Computed values

HfTiCo2Ir2Zn2 (P-4m2)
functional: r²SCAN
formation energy: -0.5 eV per atom